Simulation summary

At the PBE level, Mn4CoNi3Al4Si4 [P-43m] shows a D(E) averaged from about 0.4 eV below to about 0.4 eV above EF of 0.446 states/eV per atom and a mixing energy relative to MnCoAlSi and MnNiAlSi in the F-43m structure of -19.05 meV atom⁻¹. At the PBE level, the CoNiSi4 (100) surface [C2/m] (12.3 Å film) (remark: doubtful: it includes the strain energy of another functional's geometry) shows a surface energy of 1.34 J/m^2. At the RPBE level, Be3ZnSTe3 [R3m] shows a ΔEf of -0.34 eV/atom. At the PBEsol level, Ti2NbN3 [I4/mmm] shows a ΔEf of -1.67 eV/atom.